[DFT (r2SCAN)] Pu₂Na₂O₇ in C2/m, #12: density-of-states mass of conduction electrons = 3.2 m_e, effective DOS Nc (T = 300 K) = 1.5e+20 cm^-3, energy offset of the next same-spin conduction band = 0.09 eV, opposite-spin CB edge relative to the overall CB minimum = 0.44 eV, mh* = 3.8 m_e, hole density-of-states effective mass = 4.0 m_e
[r2SCAN+U] K2TlCeCl6 in P21/c: density-of-states mass of conduction electrons = 21 m_e, effective DOS Nc (T = 300 K) = 2.5e+21 cm^-3, energy offset of the next same-spin conduction band = 0.00 eV, opposite-spin CB edge relative to the overall CB minimum = 0.83 eV, hole density-of-states effective mass = 24 m_e, effective density of states for holes at T = 300 K = 2.9e+21 cm^-3
[r2SCAN+rVV10] TlCu2ICl2 in P21/m: density-of-states mass of conduction electrons = 0.46 m_e, effective DOS Nc (T = 300 K) = 7.9e+18 cm^-3, gap to the next-higher conduction band = 0.90 eV, mh* = 3.8 m_e, hole density-of-states effective mass = 5.7 m_e, effective density of states for holes at T = 300 K = 3.4e+20 cm^-3
[r2SCAN+rVV10] HfK₂Se₃ in Cmcm, #63: density-of-states mass of conduction electrons = 1.1 m_e, effective DOS Nc (T = 300 K) = 3e+19 cm^-3, gap to the next-higher conduction band = 0.99 eV, mh* = 0.70 m_e, hole density-of-states effective mass = 1.3 m_e, effective density of states for holes at T = 300 K = 3.6e+19 cm^-3
[r2SCAN+rVV10] HgSrCl₆ in P-1, #2: density-of-states mass of conduction electrons = 8.0 m_e, effective DOS Nc (T = 300 K) = 5.6e+20 cm^-3, gap to the next-higher conduction band = 1.19 eV, mh* = 1.6 m_e, hole density-of-states effective mass = 2.9 m_e, effective density of states for holes at T = 300 K = 1.2e+20 cm^-3
[DFT (r2SCAN)] Fe₂Rb₃H₉ in P6₃/mmc, #194: density-of-states mass of conduction electrons = 17 m_e, effective DOS Nc (T = 300 K) = 1.8e+21 cm^-3, energy offset of the next same-spin conduction band = 0.00 eV, hole density-of-states effective mass = 25 m_e, effective density of states for holes at T = 300 K = 3.2e+21 cm^-3, splitting between the top valence band and the next same-spin band = 0.00 eV
[DFT (r2SCAN)] Fr4Pd(PO4)2 in P-1: density-of-states mass of conduction electrons = 15 m_e, effective DOS Nc (T = 300 K) = 1.4e+21 cm^-3, gap to the next-higher conduction band = 1.18 eV, mh* = 46 m_e, hole density-of-states effective mass = 18 m_e, effective density of states for holes at T = 300 K = 2e+21 cm^-3
[r2SCAN+rVV10] PbBAsS₄ in P2₁, #4: density-of-states mass of conduction electrons = 0.89 m_e, effective DOS Nc (T = 300 K) = 2.1e+19 cm^-3, gap to the next-higher conduction band = 0.10 eV, mh* = 2.1 m_e, hole density-of-states effective mass = 4.8 m_e, effective density of states for holes at T = 300 K = 2.6e+20 cm^-3
[DFT (r2SCAN)] PaTlTeO₆ in P-31c, #163: density-of-states mass of conduction electrons = 20 m_e, effective DOS Nc (T = 300 K) = 2.2e+21 cm^-3, gap to the next-higher conduction band = 0.00 eV, mh* = 0.93 m_e, hole density-of-states effective mass = 1.0 m_e, effective density of states for holes at T = 300 K = 2.6e+19 cm^-3
[DFT (r2SCAN)] YbLi₂GeO₂S₂ in C2, #5: density-of-states mass of conduction electrons = 0.43 m_e, effective DOS Nc (T = 300 K) = 7.1e+18 cm^-3, gap to the next-higher conduction band = 1.30 eV, energy separation ΔE to the next valence band = 0.00 eV
[DFT (r2SCAN)] RuCa₂K₃O₆ in C2/m, #12: density-of-states mass of conduction electrons = 17 m_e, effective DOS Nc (T = 300 K) = 1.7e+21 cm^-3, energy offset of the next same-spin conduction band = 0.00 eV, mh* = 8.5 m_e, hole density-of-states effective mass = 12 m_e, effective density of states for holes at T = 300 K = 1.1e+21 cm^-3
[r2SCAN+rVV10] HfNaCsS₃ in Cmcm, #63: density-of-states mass of conduction electrons = 1.2 m_e, effective DOS Nc (T = 300 K) = 3.3e+19 cm^-3, gap to the next-higher conduction band = 1.05 eV, mh* = 1.4 m_e, hole density-of-states effective mass = 2.8 m_e, effective density of states for holes at T = 300 K = 1.2e+20 cm^-3